Computed values

r2SCAN+rVV10 predicts that a Mo atom (bonded to 6 F, and to O of the surface) of intact adsorbed MoF6 on hydroxylated β-Ga2O3(010), with 5.8 terminal OH and 5.8 bridging OH per nm² (coverage 0.73 per nm²) (remark: at best metastable, as a reacted form is lower; a bond of the surface opens) has a d_min(Mo–F) of 1.83 Å, a longest Mo-F bond distance of 2.10 Å, a d(Mo–O_surf) of 1.81 Å and a height h above the top non-H atom of the adsorbate-free slab of 0.1 Å.